DFT results

Task: estimate the r2SCAN meta-GGA result for the (110) surface of Cs2Ni3S4 (space group Fmmm, No. 69) (film thickness 7.6 Å).
Answer: WF 3.53 eV

Q: What does HSE06 hybrid DFT give for the (110) surface of N5Nb4 (space group I4/m, No. 87) (film thickness 14.5 Å)?
A: The WF is 3.41 eV.